First-principles data

| Crystal | Space group | Case | Functional | Remark | Result |
|---|---|---|---|---|---|
| FePt2 | I4/mmm | (001) surface, 11.3 Å film | DFT-LDA | doubtful: it includes the strain energy of another functional's geometry | E_surf 2.25 J m-2 |
| V4In2CN | P-3m1 | P at the C position, 1-in-4 replacement | DFT-LDA | - | electronic DOS in a window of about ±0.4 eV centered on the Fermi energy 0.801 states/eV per atom |
| PtSi | - | (110) slab, around 8 Å in thickness | GGA-PBEsol | - | unit-cell parameter a 5.925 angstrom; unit cell dimension b 6.642 angstrom; mean NN distance 2.358 angstrom; vertical distance between the top and bottom atoms 6.717 angstrom |
| YAuSi | P63mc | neutral vacancy on the Y sublattice, 24-atom host supercell, chemical potentials taken from the elemental phases | PET-OMat-S (machine-learned potential) | - | defect formation energy 3.52 eV |
| TlO3Cl | R3m | (11-20) surface plane, 6.0 Å slab | HSE06 hybrid DFT | - | theoretical E_gap 5.75 eV |
| HfSi2 | - | (0001) slab, around 11 Å in thickness | vdW-DF-cx | - | workfunction 3.68 eV |
| ordered InP0.75As0.125Sb0.125 | Pm | neutral As self-interstitial, 32-atom simulation cell | r2SCAN meta-GGA | - | displacement d_max of the most displaced host atom 1.936 angstrom |
| BiSb5SeTe8 | Cm | - | mBEEF | - | CBM effective mass 0.14 mₑ |